First-principles data

We ran MACE-MPA-0 (machine-learned potential) on a neutral Cu vacancy in NiAs-type SnCu in P63/mmc (32-atom cell, Cu-rich) and found that its defect formation energy is 0.47 eV.